{"compound": "BaCoSO", "space_group": "P2₁/m", "method": "HSE06", "volume [A^3/atom]": 19}
{"compound": "GaB₂P₃", "space_group": "P3m1", "system": "-1.6% isotropic strain within the (0001) plane", "method": "r2SCAN", "volume [A^3/atom]": 14}
{"compound": "Si4C3Ge", "space_group": "Pmm2", "system": "at 12 GPa", "method": "HSE06", "volume [A^3/atom]": 11}
{"compound": "Zr₃S₂Se₂Te₂", "space_group": "P3m1", "method": "r2SCAN+D3(BJ)", "density [g/cm³]": 5.262, "mean nearest-neighbour distance [angstrom]": 2.679, "lattice constant a [angstrom]": 3.806, "unit cell dimension c [angstrom]": 18.90, "average of the 6 shortest interatomic distances from the Zr site [angstrom]": 2.719}
{"compound": "Co₄Sb₃AsS₄", "space_group": "P1", "method": "r2SCAN", "calculated electronic band gap [eV]": 0.7}
{"compound": "NiPtF₆", "space_group": "R3̄", "method": "TASK", "highest spin moment of any atom [μB]": 1.781}
{"compound": "CdSn₃O₄", "space_group": "Amm2", "system": "(001) in-plane biaxial strain of +2%, no out-of-plane cell relaxation", "method": "r2SCAN+D3(BJ)", "remark": "without LO-TO splitting", "highest phonon wavenumber at q = 0 (without LO–TO splitting) [1/cm]": 493}
{"compound": "BaCaLa₂Ir", "space_group": "P4/mmm", "method": "PET-OMAD-S (machine-learned potential)", "incompressibility [GPa]": 36}